Calculated properties

At the r²SCAN+rVV10 level, an isolated Re adatom on F-passivated Si(111) with one F per top-layer Si atom (remark: the adatom is metastable, as it's lower once it enters or rearranges the surface; an idealized termination) shows a nearest-neighbour distance to Si at the preferred adsorption site of 2.29 Å, a vertical distance above the outermost atom of the clean surface, at the minimum-energy site of -1.25 Å, a Bader partial charge at the energetically preferred site of -0.74 e and a magnitude of the adatom's Hirshfeld magnetic moment (spin only) at the lowest-energy site of 0.63 μB. At the r²SCAN+rVV10 level, a lone Fe adatom on the bare (010) face of NiSi (space group No. 62 in the Pnma setting, b shortest) (remark: probably depends on the cell's size; functionals disagree on its spin; the thin slab distorts; the surface is metastable, as it has a lower form) shows a nearest-neighbour distance to Si at the preferred adsorption site of 2.31 Å, a vertical distance above the outermost atom of the clean surface, at the minimum-energy site of 0.55 Å, a Bader partial charge at the energetically preferred site of 0.20 e and a magnitude of the adatom's Hirshfeld magnetic moment (spin only) at the lowest-energy site of 2.53 μB.